{"formula": "Pd4Cu3Al2", "sg": "P-3m1", "xc": "r²SCAN", "volumetric mass density [g cm⁻³]": 9.25, "energy above the convex hull of competing phases [meV/atom]": 30, "cohesive energy of the solid [eV/atom]": 4.46, "DOS(EF) [per eV per atom]": 0.19}